## Cs5RbBr6 (No. 10), under uniaxial strain of -2.4% in the [100] direction, other dimensions fixed
DFT (PBE) results
mean electron mass: 0.32 m_e

## PbTi2SiO8 (No. 156)
DFT (r2SCAN) results
mean electron mass: 0.80 m_e

## InGaO3 (R-3), -2.4% uniaxial strain along [1-100], other dimensions held
DFT (PBE) results
mean electron mass: 0.19 m_e

## SnGeHf2O6, freestanding sheet, biaxial strain ε_∥ = +0.5%
DFT (r2SCAN) results
mean electron mass: 1.16 m_e

## SnZnO2 (No. 99)
PBE+D3(BJ) results
remark: doubtful
mean electron mass: 0.32 m_e

## InYAl2N4 (No. 111), (110) in-plane biaxial strain of +1.5%
DFT (PBEsol) results
mean electron mass: 0.20 m_e

## YSc2Al2N5 (No. 160), (10-10) in-plane biaxial strain of +1.5%
DFT (PBE) results
remark: doubtful: the gap is so narrow that the bands may be inverted
mean electron mass: 0.32 m_e

## CaSnHf2O6 (No. 38)
DFT (PBE) results
mean electron mass: 0.76 m_e

## NaMgAlSe3 (No. 15)
DFT (PBEsol) results
mean electron mass: 0.17 m_e

## ilmenite-type MgSnO3, (0001) in-plane biaxial strain of -0.5%
WC results
mean electron mass: 0.27 m_e

## PbSi2N4 (No. 9)
GFN1-xTB (tight binding) results
mean electron mass: 0.48 m_e

## BiInGa2O6 (No. 146), shear strain of +1.2% between the [1-100] and [0001] directions
DFT (PBE) results
mean electron mass: 0.63 m_e